Computed values

- K2PtCl6-type rubidium hexachlorotitanate: PBEsol+SOC computed band gap 2.10 eV
- MgMnCo$_{2}$ (P4/mmm): LDA magnetic moment 0.85 μB per atom
- GeSiC (P3m1), at 3 GPa: r2SCAN+SOC volume 13.7 Å³ per atom
- YInSe$_{2}$S (Cc): SevenNet-0 (machine-learned potential) bulk modulus 51 GPa